Hf$_{9}$Pb$_{4}$C$_{6}$ [R-3m, No. 166] / r2SCAN+rVV10 / heat of formation: -0.83 eV/atom
ScGa$_{2}$AlO$_{6}$ [Pna2$_{1}$, No. 33] / r²SCAN / hydrogenic donor ionization energy E$_{D}$: 36.80 meV / hydrogenic donor radius: 13.4 Å / static permittivity ε$_{s}$ in the screened Coulomb potential of a point charge: 14.5
Si–Si(O) dimer terminated by HO– (left) and –Br (right) at a strain of +1.5% / VASP (PBE, half hole) / ΔBE(O 1s): -0.49 eV
SmPtGe [Pnma, No. 62] / r²SCAN / calculated density: 11.48 g/cm³ / energy relative to competing phases: 16 meV atom⁻¹ / density of states at the Fermi level: 0.46 per eV per atom
TiMo$_{2}$ (103) surface [I4/mmm, No. 139] / PBE / workfunction: 4.57 eV
−2.4%-strained AlN/GaN heterojunction with Ti on its 13 ML barrier and In incorporated in channel monolayer 2 / our DFT code (PBE) (remark: planes in order from the GaN) / sheet carrier density n$_{s}$: 36.7 10¹²/cm² / mean value of the barrier height: 1.71 eV / smallest buckling amplitude among the nitride planes: 0.60 Å / two-dimensional electron gas (2DEG) depth: 3.72 Å / subband energy separation: 1.09 eV
WSe$_{2}$ doped to 10^19.5 cm⁻³ with niobium and grown at 1100 °C with the anion chemical potential a fraction 0.85 of the way from the anion-poor to the anion-rich limit / VASP (PBEsol) (remark: in holes, at the solubility limit) / log10 doping limit (cm⁻³): 21.11
Be$_{5}$CN$_{2}$ [I-4m2, No. 119] / r²SCAN / magnetic moment: 0.00 μ_B/atom